Calculated properties

InGaZnO4 in P2/m, Hf incorporated on the In sublattice next to Li incorporated on the Zn sublattice, Ga and Zn ordered in rows, charge 0, on the In site with 6 O at 2.17 to 2.23 Å, atom: Li with 5 O at 1.97 to 2.28 Å, part of the defect by r2SCAN meta-GGA => Li Bader charge q (ground state) 0.86 e
ZrN in Fm-3m, Li migration by the vacancy mechanism, on Zr's site, paired with a vacancy of Zr by r2SCAN meta-GGA => Bader charge on Li at the saddle point 0.87 e, local magnetic moment on Li in the transition state 0.0 μB, saddle-point relaxation volume -0.8 Å^3, closest Li-N contact in the saddle-point configuration 2.01 Å
one Li atom on free-standing monolayer GaS with one S vacancy in the upper face, where it lands from below by r2SCAN+rVV10 => Bader charge of Li 0.92 e, m_Hirshfeld(Li) 0.00 μB, total spin magnetic moment 1 μB, shortest Li–S interatomic distance 2.43 Å
amorphous SnO2 with one added Li atom, charge q = +1, average of all cells by r2SCAN meta-GGA (remark: a learned potential made the glass) => Bader net charge qB of Li at the initial site of the migration path 0.90 e, total spin moment at the initial state (IS) of the hop 0 μB, nearest-neighbor distance of Li in the initial state of migration 1.88 Å, network deformation energy of the glass in the initial configuration of the diffusion hop 0.51 eV
Mo in Im-3m, vacancy-assisted Li migration, substituting for Mo, as a complex with a vacant Mo site by r2SCAN meta-GGA => Bader charge on Li at the saddle point 0.83 e, local magnetic moment on Li in the transition state 0.0 μB, saddle-point relaxation volume -7.6 Å^3, closest Li-Mo contact in the saddle-point configuration 2.70 Å
Li interstitial in amorphous SiOCN with an H content of 11%, q = +1, average of the lowest-energy sites of the cells by r2SCAN meta-GGA (remark: the glass is a bond-switching model) => Bader charge of Li 0.93 e, total spin magnetic moment 0 μB
GaN in P6_3mc, interstitial Li at the inversion domain boundary of the type IDB* on (10-10), in the q = +1 charge state by r2SCAN meta-GGA => Q_Bader(Li), lowest-energy fault site 0.87 e, shortest interatomic distance from Li at its lowest-energy position in the fault 2.08 Å, net atomic charge of Li from Bader analysis, far from the fault 0.85 e, distance between Li and its closest neighboring atom, far from the fault 1.947 Å
HfN in Fm-3m, migration of the Li interstitial by r2SCAN meta-GGA => Bader charge on Li at the saddle point 0.77 e, local magnetic moment on Li in the transition state 0.0 μB, saddle-point relaxation volume 10.3 Å^3, closest Li-N contact in the saddle-point configuration 1.71 Å, closest Li-Hf contact in the saddle-point configuration 2.03 Å
single Li adatom on freestanding monolayer graphene with a divacancy edged by 4 alternating N and O dopants, relaxed adsorption geometry by r2SCAN+rVV10 => Bader charge of Li 0.89 e, m_Hirshfeld(Li) 0.00 μB, total spin magnetic moment 0 μB, shortest Li–N interatomic distance 1.90 Å, shortest Li–O interatomic distance 1.93 Å
MoSi2 in I4/mmm, Li incorporated on the Si sublattice by r2SCAN meta-GGA => Bader charge on Li 0.82 e, Li magnetic moment 0.0 μB, Ω_rel 0.2 Å^3, d_min(Li-Si) 2.49 Å, d_min(Li-Mo) 2.67 Å
SiC in P6_3mc, interstitial Li at the single Shockley stacking fault (3,1) on (0001), 4H polytype, Zhdanov symbol read towards the Si-terminated face, charge state q = +1 by r2SCAN meta-GGA => net Bader charge on Li at the most stable site in or next to the fault 0.81 e, nearest-neighbour distance for Li at its most stable site in or next to the fault 1.888 Å, net atomic charge of Li from Bader analysis, far from the fault 0.81 e, distance between Li and its closest neighboring atom, far from the fault 1.888 Å
Ru in P63/mmc, Li on Ru's site at the coherent twin boundary on (10-12) by r2SCAN meta-GGA => net Bader charge on Li at the tighter of the fault-plane sites 0.82 e, shortest Li–neighbor bond length on the tighter site in the fault plane 2.511 Å, net atomic charge of Li from Bader analysis, far from the fault 0.83 e, distance between Li and its closest neighboring atom, far from the fault 2.647 Å, V_rel (far from the fault) -1.2 Å^3
Os in P6_3/mmc, Li on Os's site at the I2 stacking fault on (0001) by r2SCAN meta-GGA => Bader charge of Li at the site nearest the fault plane 0.84 e, nearest-neighbour distance of Li at the site closest to the fault plane 2.732 Å, net atomic charge of Li from Bader analysis, far from the fault 0.84 e, distance between Li and its closest neighboring atom, far from the fault 2.688 Å, V_rel (far from the fault) -1.6 Å^3
amorphous Ga2O3 with one added Li atom, charge q = +1, average of all cells by r2SCAN meta-GGA (remark: a learned potential made the glass) => Bader charge of Li at the transition state of migration 0.89 e, net spin moment at the migration saddle point 0 μB, nearest-neighbor distance of Li at the transition state of migration 1.83 Å, host strain energy at the saddle point of the hop 1.52 eV
amorphous Al3O3N with one added Li atom, q = +1, average of the lowest-energy sites of the cells by r2SCAN meta-GGA (remark: a learned potential made the glass) => Bader charge of Li 0.90 e, total spin magnetic moment 0 μB
amorphous La2O3 with one added Li atom, q = +1, average of the lowest-energy sites of the cells by r2SCAN meta-GGA (remark: a learned potential made the glass) => Bader charge of Li 0.88 e, total spin magnetic moment 0 μB